Simulation summary

Y₃ZnIn₃ [#12] was studied in r2SCAN meta-GGA, where its resistivity × MFP, worst axis equals 38.0 ×10⁻¹⁶ Ω m² and its spin polarization of the current equals 22 %.

Within r2SCAN meta-GGA, Sc3Ni2Ga9 [Immm] is found to have a resistivity × MFP, worst axis of 39.5 ×10⁻¹⁶ Ω m².

Within r2SCAN meta-GGA, MnInZrS₃ [#63] is found to have a resistivity × MFP, worst axis of 440 ×10⁻¹⁶ Ω m².

Ti₂Mo₃Si₄ [#14] was studied in r2SCAN meta-GGA, where its resistivity × MFP, worst axis equals 17.1 ×10⁻¹⁶ Ω m².

YAgIn₃ [#107] was studied in r2SCAN meta-GGA, where its resistivity × MFP, worst axis equals 61.2 ×10⁻¹⁶ Ω m².

HfNb₃Al₂C₂ [#156] was studied in r2SCAN meta-GGA, where its resistivity × MFP, worst axis equals 43.8 ×10⁻¹⁶ Ω m².

La₁₁Ag₉Au₄ [#65] was studied in r2SCAN meta-GGA, where its resistivity × MFP, worst axis equals 29.2 ×10⁻¹⁶ Ω m².

Within r2SCAN meta-GGA, Ti₁₁Au₄Zn₉ [#65] is found to have a resistivity × MFP, worst axis of 75.8 ×10⁻¹⁶ Ω m² and a spin polarization of the current of 19 %.

Y₃Mg₃IrCuZn [#174] was studied in r2SCAN meta-GGA, where its resistivity × MFP, worst axis equals 21.3 ×10⁻¹⁶ Ω m².

RhPd₃B₂ [#12] was studied in r2SCAN meta-GGA, where its resistivity × MFP, worst axis equals 19.4 ×10⁻¹⁶ Ω m².

Within r2SCAN meta-GGA, Ti₃VRu₄ [#47] is found to have a resistivity × MFP, worst axis of 34.0 ×10⁻¹⁶ Ω m².

SrMg2Ag2 [I4/mmm] was studied in r2SCAN meta-GGA, where its resistivity × MFP, worst axis equals 16.9 ×10⁻¹⁶ Ω m².

HfNiIrZn [#119] was studied in r2SCAN meta-GGA, where its resistivity × MFP, worst axis equals 46.8 ×10⁻¹⁶ Ω m².

Zr₄SnC₃ [#194] was studied in r2SCAN meta-GGA, where its resistivity × MFP, worst axis equals 21.9 ×10⁻¹⁶ Ω m².

Within r2SCAN meta-GGA, Y₂RhIr [#123] is found to have a resistivity × MFP, worst axis of 27.3 ×10⁻¹⁶ Ω m² and a spin polarization of the current of 7 %.

Within r2SCAN meta-GGA, CaAu6Ga3 [P1] is found to have a resistivity × MFP, worst axis of 24.2 ×10⁻¹⁶ Ω m².

Ba3Pt2Sb4 [C2/m] was studied in r2SCAN+rVV10, where its resistivity × MFP, worst axis equals 97.5 ×10⁻¹⁶ Ω m².

Within r2SCAN meta-GGA, La2Ni3RhP4 [P-4m2] is found to have a resistivity × MFP, worst axis of 42.9 ×10⁻¹⁶ Ω m² and a spin polarization of the current of 43 %.

Ca11Mg9Zn4 [Cmmm] was studied in r2SCAN meta-GGA, where its resistivity × MFP, worst axis equals 23.0 ×10⁻¹⁶ Ω m².

Hf₂CoSb [#11] was studied in r2SCAN meta-GGA, where its resistivity × MFP, worst axis equals 34.4 ×10⁻¹⁶ Ω m².

Within r2SCAN meta-GGA, Ag₂ZnIn₂ [#15] is found to have a resistivity × MFP, worst axis of 13.2 ×10⁻¹⁶ Ω m².

Ti2CoIr2PdAl2 [P-4m2] was studied in r2SCAN meta-GGA, where its resistivity × MFP, worst axis equals 16.5 ×10⁻¹⁶ Ω m².

Y₂Rh₅B₂Sb [#127] was studied in r2SCAN meta-GGA, where its resistivity × MFP, worst axis equals 58.8 ×10⁻¹⁶ Ω m².

Pa₂FePt₃Si₄ [#115] was studied in r2SCAN meta-GGA, where its resistivity × MFP, worst axis equals 51.2 ×10⁻¹⁶ Ω m².

Au₃InGaSn [#11] was studied in r2SCAN meta-GGA, where its resistivity × MFP, worst axis equals 14.3 ×10⁻¹⁶ Ω m².

Within r2SCAN meta-GGA, Li4ZrNbTe2O12 [P1] is found to have a resistivity × MFP, worst axis of 51.8 ×10⁻¹⁶ Ω m².

Within r2SCAN meta-GGA, Fe₃Co [#166] is found to have a resistivity × MFP, worst axis of 11.3 ×10⁻¹⁶ Ω m² and a spin polarization of the current of 68 %.

Within r2SCAN meta-GGA, CrPd₅Cu₂ [#55] is found to have a resistivity × MFP, worst axis of 17.4 ×10⁻¹⁶ Ω m² and a spin polarization of the current of 2 %.

Within r2SCAN+rVV10, La₈Sb₄AsTe₃ [#166] is found to have a resistivity × MFP, worst axis of 26.5 ×10⁻¹⁶ Ω m².

Within r2SCAN meta-GGA, Hf₂NiZnN [#129] is found to have a resistivity × MFP, worst axis of 135 ×10⁻¹⁶ Ω m².

LaRu₂In₂B [#123] was studied in r2SCAN meta-GGA, where its resistivity × MFP, worst axis equals 32.6 ×10⁻¹⁶ Ω m².

Within r2SCAN+U, titanium monoxide [#8] is found to have a resistivity × MFP, worst axis of 295 ×10⁻¹⁶ Ω m² and a spin polarization of the current of -27 %.